crystal	system	theory	result
Sr-doped polar orthorhombic HfO2 (Pca2₁) with Sr on 3.12% of cation sites and charge-compensating vacancies on 1.56% of O sites	(111) film, biaxial strain ε = +2%, one quasi-random cation arrangement in a Hf31SrO63 cell	r2SCAN+rVV10	mean Born charge of strontium 2.63 e; mean Born charge of hafnium 5.17 e; mean Born charge of oxygen -2.59 e
tetragonal (P42/nmc) phase of ZrO2 doped with Sr on 3.12% of cation sites, with 1.56% of the O sites vacant for charge compensation	epitaxially strained to the (111) plane of the polar phase at +1% biaxial strain, in its own lowest-energy orientation, single Zr31SrO63 SQS	r2SCAN+rVV10	mean Born charge of strontium 2.59 e; mean Born charge of zirconium 5.40 e; mean Born charge of oxygen -2.70 e